Calculated properties

Crystal, Method, Remark, "Adatom adsorption energy E_ads (gas-phase atom as zero, negative if bound) [eV]"
single Cu adatom on a 2-ML pseudomorphic Co film on Cu(100), RPBE, the same calculation in r2SCAN+rVV10 missed its lab check on metal adatoms; the added element's arrangement is assumed, -2.693